Benchmark for T′-La2CuO4 (I4/mmm)

Lattice constant c: calculated: PBEsol 12.49 Å; PBE 12.66 Å; r2SCAN 12.62 Å | experiment: 13.18 Å (tetragonal); 13.15 Å (tetragonal, tetragonal approximation of orthorhombic structure)
Lattice constant a: calculated: PBEsol 3.962 Å; PBE 4.019 Å; r2SCAN 3.991 Å | experiment: 3.814 Å (tetragonal, tetragonal approximation of orthorhombic structure); 3.81 Å (tetragonal); 3.77 Å (K2NiF4 type)